## I-42m Zr3GeO8(101)/Fm-3m Ag(111)
r2SCAN+rVV10 results
remark: an idealized interface; this method failed its lab check
inverse interfacial capacitance density at fixed ionic positions: 1.6 m²/F
EOT increase with ions held fixed: 0.5 Å

## CdSe0.875Te0.125/CdSe on GaSb(001)
HSE06+SOC results
Ec(CdSe) - Ec(CdSe0.875Te0.125): -0.039 eV
Ev(CdSe0.875Te0.125) - Ev(CdSe): 0.198 eV
theoretical band gap of CdSe0.875Te0.125: 1.229 eV
theoretical band gap of CdSe: 1.388 eV

## TiC(111)/4H-SiC(000-1) interface with P substituted for Si, incorporated dose: 0.76x10^14 at/cm2
r2SCAN meta-GGA results
remark: a nearly equal site gives another shift; the reference site may not be converged; an idealized interface; this method failed its lab check on Si and Ge
dopant segregation energy, 4H-SiC bulk to interface: -0.19 eV

## crystalline Mo3NbC4 on amorphous ZrO2 with 2 O/nm² between them
r2SCAN meta-GGA results
remark: a learned potential made the glass
work function of the separated electrode: 5.148 eV
W_sep (unrelaxed): 3.092 J/m²